Compound & Space group & Theory & Calculated E$_g$ [eV] \\
\hline
magnesium aluminum nitride (Mg$_3$Al$_2$N$_4$) & C2/c, no. 15 & PBE+D3 & 2.88 \\